We ran PBEsol on BiLi2RbBr3Cl3 (space group P1, No. 1) (+0.5% isotropic strain within the (100) plane) (remark: without LO-TO splitting) and found that its top optical phonon is 280 cm-1.

When CuGd3O6 (space group P-1, No. 2) is calculated with r²SCAN, the net moment is 2.10 μB/atom.